Computed values

PET-OMAD-S (machine-learned potential) predicts that ordered Ti0.25Zr0.75S1.5Se0.5 (R-3m) has a bulk modulus of 42 GPa.
HSE06 predicts that MgMn3Hg2Te6 (C2) has a volume of 33.7 Å³ per atom.